Within r2SCAN, Ga4V2O9 (space group C2/m) is found to have a density ρ of 5.42 g cm⁻³, an energy relative to competing phases of 12 meV atom⁻¹ and a cohesive energy of 5.35 eV atom⁻¹.